DFT results

* B2 RhAl [Pm-3m]: r2SCAN unit-cell parameter a 2.978 angstrom, D_calc 8.168 g/cm^3, mean NN distance 2.579 angstrom; vs measured: a = 2.99 Å (CsCl type), density = 8.1 g/cm³ (X-ray)
* Au2WS4 [I-42m]: SG4 CBM effective mass 0.46 m₀